First-principles data

Sb-site-doped GaSb (F-43m) with 2.7×10²⁰ C atoms per cm³ (1.56% of that sublattice), periodic array of neutral dopants, at the undoped r2SCAN+rVV10 lattice, no spin-orbit coupling | DFT (r2SCAN) (remark: not checked against measurements) | band velocity at the Fermi surface normalized to the undoped band's (corrected for the dopant array's band folding) 0.98 | spectral weight retained by the unfolded band at EF 97 % | relative C weight in the band's Fermi-surface states 0.5 % | wavefunction weight of the undoped band on the replaced atom at kF 1.2 %
GaAs (F-43m) with Ca on 6.25% of the Ga sites (1.4×10²¹ cm⁻³), periodic array of neutral dopants, at the undoped r2SCAN lattice, no spin-orbit coupling | HSE06 on r2SCAN geometries (remark: not checked against measurements; the mass is rough, as the band is strongly mixed) | band velocity at the Fermi surface normalized to the undoped band's (corrected for the dopant array's band folding) 0.67
BP (F-43m) with Ge on 6.25% of the P sites (2.7×10²¹ cm⁻³), periodic array of neutral dopants, at the undoped r2SCAN lattice, no spin-orbit coupling | TASK on r2SCAN geometries (remark: not checked against measurements) | band velocity at the Fermi surface normalized to the undoped band's (corrected for the dopant array's band folding) 0.98 | spectral weight retained by the unfolded band at EF 78 % | relative Ge weight in the band's Fermi-surface states 11 % | wavefunction weight of the undoped band on the replaced atom at kF 3.7 %
2H-WSe2 (P63/mmc) with Sb on 1% of the Se sites (3.2×10²⁰ cm⁻³), bulk layered crystal, periodic array of neutral dopants, at the undoped r2SCAN+rVV10 lattice, no spin-orbit coupling | LAK on r2SCAN+rVV10 geometries (remark: not checked against measurements) | band velocity at the Fermi surface normalized to the undoped band's (corrected for the dopant array's band folding) 0.94 | spectral weight retained by the unfolded band at EF 87 % | relative Sb weight in the band's Fermi-surface states 3.9 % | wavefunction weight of the undoped band on the replaced atom at kF 0.3 %
GaAlAs2 (P-4m2) doped with magnesium to 6.8×10²⁰ cm⁻³ (6.25% of the aluminum sites), ordered alloy, periodic array of neutral dopants, at the undoped r2SCAN lattice, no spin-orbit coupling | DFT (r2SCAN) (remark: not checked against measurements) | band velocity at the Fermi surface normalized to the undoped band's (corrected for the dopant array's band folding) 0.96 | spectral weight retained by the unfolded band at EF 93 % | relative Mg weight in the band's Fermi-surface states 0.7 % | wavefunction weight of the undoped band on the replaced atom at kF 0.5 %
β-Ga2O3 (C2/m) containing Ti_Ga defects at 6.3×10²⁰ cm⁻³ (1.67% of all Ga sites), periodic array of neutral dopants, site beside 6 O, at the undoped r2SCAN lattice, no spin-orbit coupling | TASK on r2SCAN geometries (remark: not checked against measurements) | conduction-band velocity normalised to the undoped value, after correction for supercell folding, at the energy to which one electron per dopant would fill the band 0.97 | unfolded conduction band (CB) weight at the Fermi level for an electron density equal to the dopant density 96 % | Ti-projected weight of the conduction band at the EF expected for one electron per dopant 1.7 % | replaced-atom character of the undoped conduction band at the energy corresponding to a filling of one electron per dopant 0.9 %
Te-site-doped CdTe (F-43m) with 9.0×10²⁰ I atoms per cm³ (6.25% of that sublattice), periodic array of neutral dopants, at the undoped r2SCAN+rVV10 lattice, no spin-orbit coupling | TASK on r2SCAN geometries (remark: not checked against measurements) | band velocity at the Fermi surface normalized to the undoped band's (corrected for the dopant array's band folding) 0.99 | spectral weight retained by the unfolded band at EF 96 % | relative I weight in the band's Fermi-surface states 2.5 % | wavefunction weight of the undoped band on the replaced atom at kF 2.7 %
GaN:Al (P63mc, [Al] = 2.7×10²¹ cm⁻³, 6.25% of Ga sites), periodic array of neutral dopants, at the undoped r2SCAN lattice, no spin-orbit coupling | TASK on r2SCAN geometries (remark: not checked against measurements) | conduction-band velocity normalised to the undoped value, after correction for supercell folding, at the energy to which one electron per dopant would fill the band 0.99 | unfolded conduction band (CB) weight at the Fermi level for an electron density equal to the dopant density 99 % | Al-projected weight of the conduction band at the EF expected for one electron per dopant 0.6 % | replaced-atom character of the undoped conduction band at the energy corresponding to a filling of one electron per dopant 2.3 %
heavily beryllium-doped GaAlAs2 (P-4m2) with 12.5% aluminum-site substitution (1.4×10²¹ cm⁻³), ordered alloy, periodic array of neutral dopants, at the undoped r2SCAN lattice, no spin-orbit coupling | DFT (r2SCAN) (remark: not checked against measurements) | band velocity at the Fermi surface normalized to the undoped band's (corrected for the dopant array's band folding) 1.01 | spectral weight retained by the unfolded band at EF 96 % | relative Be weight in the band's Fermi-surface states 1.9 % | wavefunction weight of the undoped band on the replaced atom at kF 1.1 %
Fd-3m diamond doped to a level of 5.5×10²¹/cm³ by replacing 3.12% of its C with Sb, periodic array of neutral dopants, at the undoped r2SCAN lattice, no spin-orbit coupling | DFT (r2SCAN) (remark: not checked against measurements) | band velocity at the Fermi surface normalized to the undoped band's (corrected for the dopant array's band folding) 0.90 | spectral weight retained by the unfolded band at EF 82 % | relative Sb weight in the band's Fermi-surface states 20 % | wavefunction weight of the undoped band on the replaced atom at kF 3.1 %
anatase-phase TiO2 (space group I41/amd) with 1.56% of the Ti atoms replaced by Zr (4.6×10²⁰ cm⁻³), periodic array of neutral dopants, at the undoped r2SCAN lattice, no spin-orbit coupling | DFT (r2SCAN) (remark: not checked against measurements) | conduction-band velocity normalised to the undoped value, after correction for supercell folding, at the energy to which one electron per dopant would fill the band 1 | unfolded conduction band (CB) weight at the Fermi level for an electron density equal to the dopant density 99 % | Zr-projected weight of the conduction band at the EF expected for one electron per dopant 0.2 % | replaced-atom character of the undoped conduction band at the energy corresponding to a filling of one electron per dopant 1.5 %